Calculated properties

- MnCo2B in Pnma, (111) slab: r²SCAN work function φ 4.24 eV